First-principles data

The reaction O-H* + Si(nPr)Cl3 → O-Si(nPr)Cl2* + HCl (Si(nPr)Cl3 = trichloro(propyl)silane) on non-crystalline SiO₂ with 4.1 surface OH groups per square nanometer (at a gas pressure of 10 Pa, in a 1.45 nm² simulation cell) was studied in transition-state theory on HSE06-D3(BJ)//r²SCAN+rVV10 (remark: not checked against measurements; one patch of a glass that a learned potential made; the slab has a lower form), where its Arrhenius activation energy of desorption of the gaseous product (250 °C) equals 0.40 eV and its log10 of the rate constant of desorption of the gaseous product in s⁻¹ (250 °C) equals 11.2.